Calculated properties

PET-OMat-S (machine-learned potential) gives rhombohedral Cd6 S2 Se5 Zn1 (space group R3m) a G_VRH of 17.07 GPa, a Young's modulus (Voigt–Reuss–Hill average) of 45.76 GPa, an elastic stiffness constant C11 of 74.24 GPa, an elastic stiffness constant C12 of 35.63 GPa, an elastic stiffness constant C13 of 31.97 GPa and an elastic stiffness constant C33 of 83.03 GPa.